Simulation summary

orthorhombic Y2Te3(001) in #70, slab thickness = 19.3 Å; WC; ionization energy 4.91 eV
monoclinic AuRbBr4(001) in #14, slab thickness = 13.1 Å; mBEEF; ionization energy 7.27 eV
orthorhombic Pd2S3 in #59, 2D sheet, number of layers: 2; HISS (remark: doubtful: this k-mesh is coarse for a metal); ionization energy 6.21 eV
BiMgS2Br, slab cut parallel to the (100) plane, ~13 Å thick, indexed on the ordered crystal's axes, outermost Bi replaced by In; PBEsol; ionization energy 5.43 eV
Cs3ClBr2 in P-3m1, (10-10) surface, 4.3 Å film; PBEsol+D3(BJ); ionization energy 4.69 eV
orthorhombic SnAu2BaS4(010) in #23, slab thickness = 7.7 Å; MS0; ionization energy 6.24 eV
monoclinic Ge3Se2Te(010) in #11, slab thickness = 10.1 Å; HISS; ionization energy 5.05 eV
orthorhombic SnIn2TeO8(010) in #65, slab thickness = 10.5 Å; HSE12s+SOC; ionization energy 8.81 eV